DFT results

TaMo2 [Fmmm] was studied in PBE, where its volume equals 16.5 Å3/atom.